Crystal & Symmetry & System & Theory & Remark & Result & experimental value \\
\hline
Y0.1In0.9TaO4 & P2/c & random alloy & DFT-HSE06 & - & bandgap to the lowest conduction state at the zone-edge wave vector (0, 0.5, 0) 5.62 eV; energy gap to the conduction band edge at the Γ point 5.64 eV; E$_{c}$(k ≈ (0.28, 0.37, −0.37)) − E$_{VBM}$ 5.68 eV; E$_{c}$(k ≈ (0.28, 0.48, −0.26)) − E$_{VBM}$ 5.70 eV & - \\
NaCl-type hafnium monocarbide & - & (110) surface, outermost layer half a plane of HfC, subsurface HfC & DFT-r2SCAN & - & work function 3.87 eV & HfC (Fm-3m): work function 3.4 eV \\
monoclinic KGdPdO$_{3}$ & C2/m, #12 & (20-1) surface, outermost layer O, subsurface K & DFT-r2SCAN & - & local magnetic moment of the topmost Gd atoms 6.83 μB & - \\
B1 lanthanum monophosphide & - & (111) surface, outermost layer half a plane of P, subsurface La & r²SCAN+rVV10 & - & mean in-plane tensile surface stress -0.8 N/m & - \\
scheelite-type barium tungsten oxide & I4$_{1}$/a, #88 & oxygen-site vacancy & r²SCAN with HSE06 band edges & further charges may be stable & number of unpaired spins in charge state +2 0.00; number of unpaired spins in charge state 0 0.00; number of unpaired spins in charge state -1 1 & - \\
monoclinic Ca$_{3}$Al$_{2}$As$_{4}$ & C2/c, #15 & (10-1) surface, outermost layer Al, subsurface CaAs, from the bulk band edges & DFT-HSE06 & - & ionization potential (IP) 4.17 eV & - \\
α-tin(II) selenide & - & tin self-interstitial & r²SCAN+rVV10 with HSE06 band edges & - & transition level ε(0/+1) measured from the VBM 0.90 eV; transition level ε(0/+1) measured down from the CBM 0.14 eV & - \\
cubic trimagnesium dinitride & - & sulfur dopant on a nitrogen site, under growth conditions most conducive to the defect, on the 8a site at (0, 0, 0) & r²SCAN with HSE06 band edges & - & ΔE$_{f}$(q = +1) with the Fermi energy at the VBM -1.21 eV; ΔE$_{f}$(q = 0) with the Fermi energy at the VBM 1.51 eV & - \\
CdInAsS & R3m & S vacancy & DFT-HSE06 & - & transition level ε(0/+2) measured from the VBM 0.47 eV; transition level ε(0/+2) measured down from the CBM 0.45 eV & - \\
AgGa0.1Al0.9O2 & R-3m & random alloy & DFT-HSE06 & - & calculated bandgap 2.73 eV & - \\
tetragonal La$_{2}$Mn$_{2}$O$_{3}$Se$_{2}$ & I4/mmm, #139 & (101) surface, outermost layer La, subsurface O, from the bulk band edges & DFT-r2SCAN & - & electron affinity 1.58 eV & - \\
CuAu-ordered GaAlAs2 & P-4m2 & interstitial H & DFT-HSE06 & - & transition level ε(−1/+1) measured from the VBM 0.90 eV; transition level ε(−1/+1) measured down from the CBM 0.94 eV & - \\
tetragonal strontium lanthanum gallate & I4mm, #107 & oxygen-site vacancy, Wyckoff site 4b, x = 0, y = 0.5, z = 0.15, growth conditions minimizing the defect formation energy & r²SCAN with HSE06 band edges & further charges may be stable & ΔE$_{f}$(q = +2) with the Fermi energy at the VBM -4.96 eV; ΔE$_{f}$(q = +1) with the Fermi energy at the VBM -1.80 eV; ΔE$_{f}$(q = 0) with the Fermi energy at the VBM 1.52 eV & - \\
wurtzite aluminium nitride & P6$_{3}$mc, #186 & germanium dopant on an aluminum site adjacent to an yttrium dopant on an aluminum site & DFT-HSE06 & the host may rearrange around Ge_Al–Y_Al(-2); some electrons of Ge_Al–Y_Al(-2) may be the host's own; a lower state of Ge_Al–Y_Al(-2) may be missing & spin magnetic moment in the -2 charge state 1 μB & - \\
η-Ti$_{3}$Cu$_{3}$O & - & (100) surface, outermost layer half a plane of Cu$_{2}$O$_{2}$, subsurface 2 Cu & DFT-r2SCAN & - & work function 4.29 eV & - \\
HfI4 & C2/c & interstitial Hf & r²SCAN+rVV10 with HSE06 band edges & - & transition level ε(+3/+4) measured from the VBM 0.44 eV; transition level ε(+3/+4) measured down from the CBM 2.42 eV; transition level ε(+2/+3) measured from the VBM 0.93 eV; transition level ε(+2/+3) measured down from the CBM 1.94 eV; transition level ε(+1/+2) measured from the VBM 1.51 eV; transition level ε(+1/+2) measured down from the CBM 1.35 eV & - \\
hexagonal trisodium arsenide & P6$_{3}$/mmc, #194 & praseodymium dopant on a sodium site, Wyckoff position 4f (1/3, 2/3, 0.58), most favorable growth conditions for the defect & r²SCAN with HSE06 band edges & further charges may be stable & ΔE$_{f}$(q = +2) with the Fermi energy at the VBM -1.08 eV; ΔE$_{f}$(q = +1) with the Fermi energy at the VBM -0.38 eV; ΔE$_{f}$(q = 0) with the Fermi energy at the VBM 0.36 eV & - \\
half-Heusler zirconium nickel stannide & F-43m, #216 & self-localized hole & DFT-r2SCAN & no self-trapped carrier was found & E$_{ST}$ 0.00 eV & - \\
Tutton salt Rb$_{2}$Mn(SO$_{4}$)$_{2}$·6H$_{2}$O & - & (010) surface, outermost layer O, subsurface H & r²SCAN+U & - & energy of the lowest unoccupied surface state below the CBM 0.12 eV; mean in-plane tensile surface stress 0.2 N/m & - \\
orthorhombic LaAgIn$_{2}$ & Cmcm, #63 & (010) surface, outermost layer Ag, subsurface 2 In & DFT-r2SCAN & - & mean in-plane tensile surface stress 0.7 N/m & - \\
tetragonal Ba-122 & I4/mmm, #139 & (001) surface, outermost layer half a plane of Ba, subsurface As & DFT-r2SCAN & - & Ba surface-atom displacement along the outward normal, referenced to the slab center -0.47 Å & - \\
anatase titania & I4$_{1}$/amd, #141 & oxygen self-interstitial & DFT-HSE06 & further charges may be stable & zero-phonon line for electron capture in charge state +3 2.62 eV; d$_{FC}$ (electron capture, initial charge state +3) 1.29 eV; avg. phonon energy (e⁻ capture at q = +3) 95 meV; Huang–Rhys factor S (lower bound, electron capture, q = +3) 13.5; configuration-coordinate crossing-point barrier for electron capture by the +3 charge state 0.34 eV; emission maximum assuming radiative electron capture by a center of charge +3 1.33 eV & - \\
Bi2CoO3(SO4) & Pbcm & (100) surface, ending in half a plane of O over S, half a plane of O and 2 O, from the bulk band edges & DFT-HSE06 & - & electron affinity 4.04 eV & - \\
rhombohedral ordered Mg$_{0.2}$Cd$_{0.8}$Se & R3m, #160 & (01-120) surface, outermost layer MgCd$_{4}$Se$_{5}$, subsurface MgCd$_{4}$Se$_{5}$, from the bulk band edges & r²SCAN+rVV10 & - & ionization potential (IP) 6.00 eV & - \\